{"compound": "hydroxylated α-cristobalite SiO₂(101) (single silanols, 4.9 OH/nm²)", "system": "surface O atom (bonded to H and Si, and to Hf of the adsorbate; donating an H bond to O; level with the adsorbate-free surface's top heavy atom) beside the adsorbed product of the step O-HfCl3* + H2 → O-HfHCl2* + HCl (earlier: HfCl4 binds at O-H and loses Cl as HCl), adsorbed at an areal density of 0.61/nm²", "method": "r²SCAN+rVV10", "remark": "the product may have lower forms", "oxygen–hydrogen bond length [Å]": 0.98, "oxygen–silicon bond length [Å]": 1.67, "bond length between surface O and adsorbate Hf [Å]": 2.30, "r(H···O) as hydrogen-bond donor [Å]": 2.18}